First-principles data

O loss from MoO₂(acac)2* to give MoO(acac)2*, with O left adsorbed, on Mo(110) already covered by 4.6 adsorbed H per nm², 1.75 nm² cell, acac: acetylacetonate; harmonic transition-state theory on rev-vdW-DF2 (remark: this method missed its lab check on clean surfaces' barriers; an adsorbed state may be short-lived; may be too fast, as any rise to the separated fragments isn't counted); log10 of the rate constant of the forward reaction in s⁻¹ at 200 °C 10.4; log10 of the rate constant of the forward reaction in s⁻¹ at 300 °C 10.8; log10 of the rate constant of the forward reaction in s⁻¹ at 400 °C 11.2
reaction Rh(acac)(cod)* → Rh(acac)* + cod* on Rh(111) precovered with 5.1 O per nm², 1.57 nm² cell, acac: acetylacetonate, cod: 1,5-cyclooctadiene; harmonic transition-state theory on rev-vdW-DF2 (remark: this method missed its lab check on clean surfaces' barriers; the barrier may be far too high, as the path may not begin at the reactant's lowest pose; only an estimate, as no saddle converged; may be too fast, as any rise to the separated fragments isn't counted); log10 of the rate constant of the forward reaction in s⁻¹ at 200 °C -7.2; log10 of the rate constant of the forward reaction in s⁻¹ at 300 °C -3.4; log10 of the rate constant of the forward reaction in s⁻¹ at 400 °C -0.8
C–SiH bond scission in cyclo[C(CH₃)(SiH)CHCHCHCH]* giving (MeCp)* + SiH* on Si-terminated ZrSi₂(021) (lattice axes c < a < b); harmonic transition-state theory on RPBE//rev-vdW-DF2; log10 of the rate constant of the forward reaction in s⁻¹ at 200 °C 11.6; log10 of the rate constant of the forward reaction in s⁻¹ at 300 °C 12.1; log10 of the rate constant of the forward reaction in s⁻¹ at 400 °C 12.4; log10 of the reverse rate coefficient in s⁻¹ per surface site at 300 °C, for unit coverages of the reacting species 4.3
CH₃OH(ads) → CH₃O(ads) + H(ads) on acetylacetonate-covered Ir(111) (3.1 ligands/nm²), 1.61 nm² cell, acac: acetylacetonate; harmonic transition-state theory on RPBE//rev-vdW-DF2 (remark: the layer has a lower arrangement that the search missed; the layer rearranges into a higher form than its reference, and a lower one may exist; the search may have missed a lower arrangement of the layer); log10 of the rate constant of the forward reaction in s⁻¹ at 200 °C -1.5; log10 of the rate constant of the forward reaction in s⁻¹ at 300 °C 0.7; log10 of the rate constant of the forward reaction in s⁻¹ at 400 °C 2.3; log10 of the reactive sticking probability at 300 °C, assuming no blocking by the layer -16.1